Calculated properties

Al3As4Ga (Cm), Cm order with 42% unlike pairs by PET-OMAD-S (machine-learned potential) -> volume 22.9 Å³ per atom